Simulation summary

Compound & Space group & System & Functional & Result & experiment \\
\hline
cadmium selenide & P6$_3$/mmc & - & HSE06 & calculated band gap 1.15 eV & CdSe (P63mc): band gap 1.7 eV (300 K) \\
MoN$_{12}$Sc$_2$Zr$_9$ & C2/m & - & PBEsol & ΔE$_f$ -1.84 eV per atom & - \\
CaTe$_4$Y$_2$ & Pnma & start: r²SCAN & G0W0@r2SCAN & minimum direct G0W0 band gap (r2SCAN starting point) 2.70 eV; energy difference between the lowest direct and fundamental quasiparticle gaps (G₀W₀, r²SCAN starting point) 0.00 eV & - \\
Ni$_{12}$Si$_3$Ta & Im-3m & - & r²SCAN & shear elastic modulus 105 GPa; tensile modulus 275 GPa & - \\
AsRbTe$_2$Y$_2$ & P6$_3$/mmc & - & r2SCAN+rVV10 & net spin moment 0.00 μB/atom & - \\
CuRuScTe & F-43m & - & r2SCAN+rVV10 & ΔE$_f$ -0.20 eV per atom & - \\
ordered MgTe$_{0.25}$Se$_{0.75}$ & R-3m & - & DD-r2SCANH with spin-orbit coupling & calculated band gap 1.33 eV & - \\
Zr2Si & I4/mcm & (332) surface & r2SCAN+rVV10 & surface energy γ 2.36 J/m2 & - \\